First-principles data

r2SCAN+rVV10 predicts that the reaction Ga(C2H5)2* → GaH(C2H5)* + C2H4(g) (β-hydride elimination; the group's β H atom goes to the Ga atom that bore the alkyl) at the two atoms of one dimer (Si-Ga(C2H5)2 and Si-H) on otherwise passivated Si(001)-(2×1):H surface (2.36 nm² cell) (remark: the saddle covers only part of the step) has a Δμz per cell at the TS relative to the surface before reaction (z along the outward normal) of 0.06 e Å, a Hirshfeld charge at the TS geometry of the Ga atom taking part in the reaction of 0.23 e and a Hirshfeld charge at the TS geometry of the H atom taking part in the reaction of -0.07 e.

r2SCAN+rVV10 predicts that the etch step (*O)2SiF2 + CHF3(g) → (*O)SiF3 + *OCHF2 (CHF3 breaking the Si-O back bond; once the site has reacted with 1 HF) on amorphous SiO2 with a surface OH density of 4.1 nm⁻² (at the Si that starts bonded to F at 1.57, F at 1.58, O at 1.60 and O at 1.61 Å, whose 1.61 Å bond breaks, 1.45 nm² cell) (remark: one patch of a glass that a learned potential made; one site of one small amorphous model; the saddle may be that of another motion; the surface is metastable, as it has a lower form) has a transition-state shift in the cell's outward dipole moment, referenced to the surface before the step of -0.27 e Å.